First-principles data

formula  space group  method  remark  density of electronic states g(E) within roughly 0.4 eV on either side of the Fermi level [states/eV per atom]
WHf$_3$O$_8$  Cmmm  DFT (PBE)  doubtful: the average over energy may be far from the value at the Fermi level itself, and can even change the other way  0.510
Bi4Pt4Hf2SrBa  R3m  DFT (PBE)  doubtful  0.273